Calculated properties

When La6RhCo2 (P-31m) is calculated with HISS, the calculated energy band gap is 0.0 eV. We ran HSE06 on BrO₂SrTl(010) (#11) (8.7 Å film) and found that its mean nearest-neighbour distance is 2.285 angstrom, its film thickness t from the outermost nuclear positions is 7.244 angstrom and its shortest interatomic distance is 1.970 angstrom. We ran GGA-PBEsol on a (110) film of MnBiO4 (about 8 Å thick (on the ordered crystal's own axes), with S for the outermost O) and found that its net magnetization is 0.3 μB/atom. We ran GGA-PBEsol on AgHfHgTi (#35) and found that its volume is 19 A^3/atom.